| Crystal | Case | Method | Remark | Result |
|---|---|---|---|---|
| reaction CH3C(CH2)C(CH3)CH3* → dmbd* + H* on Ru(0001) | dmbd: 2,3-dimethylbutadiene | harmonic transition-state theory on RPBE//rev-vdW-DF2 | - | log10 of the forward rate constant in s⁻¹ at 200 °C 10.7; log10 of the forward rate constant in s⁻¹ at 300 °C 11.0; log10 of the forward rate constant in s⁻¹ at 400 °C 11.3; log10 of the reverse reaction rate per site in s⁻¹ at unit coverages and 300 °C 5.1 |
| TiN(111), with a full layer of O in the places of the next N, and H on one O in three | tetrakis(dimethylamido)hafnium adsorbed, 0.93 nm² cell | transition-state theory on optB88-vdW//r2SCAN+rVV10 | not checked against measurements; a lower, reacted state exists | activation energy of non-dissociative desorption at 250 °C (Arrhenius) 0.68 eV; common logarithm of k$_{des}$ in s⁻¹ for the molecularly adsorbed species leaving intact at 150 °C 10.1; common logarithm of k$_{des}$ in s⁻¹ for the molecularly adsorbed species leaving intact at 250 °C 11.7; common logarithm of k$_{des}$ in s⁻¹ for the molecularly adsorbed species leaving intact at 350 °C 12.7 |
| amorphous InGaZnO4 of low density (5.24 g/cm³) | O atom (bonded to 2 In and 2 Zn; 3.72 Å from the defect) at interstitial H (charge +1; as a hydroxyl; nearest metals Ga at 2.4 Å, Zn at 2.5 Å, In at 2.9 Å, Zn at 2.9 Å and Zn at 3.0 Å) | r²SCAN | not checked against measurements; a learned potential made the glass; includes a lasting rearrangement of the glass; without the cell's charged background, about 0.2 eV higher per unit of positive charge; with the core hole its sign may differ | O 1s XPS binding energy shift (initial-state approximation) referenced to the mean of all O sites in the defect-free film 0.42 eV; O 1s binding energy shift without final-state effects, relative to the same atom in the absence of the defect 0.15 eV |
| gas-phase dissociative electron attachment e⁻ + SiCpH3 → SiH3 + Cp⁻ | - | CCSD(T)//ωB97X-D3(BJ) | not checked against measurements | thermochemical reaction threshold ΔE(0 K) 1.20 eV |